{"compound": "gaseous [InF3]2", "system": "name: indium trifluoride dimer", "method": "ωB97M-V//ωB97X-D3(BJ)", "weight of In-centered 5s orbitals in the rearranged anion's excess-electron orbital [%]": 52, "weight of F-centered 2p orbitals in the rearranged anion's excess-electron orbital [%]": 23, "weight of In-centered 5p orbitals in the rearranged anion's excess-electron orbital [%]": 18, "attached-electron orbital fraction outside the space of occupied free-atom shells at the rearranged anion geometry [%]": 5, "excess-electron orbital RMS radius, rearranged anion [Å]": 1.8}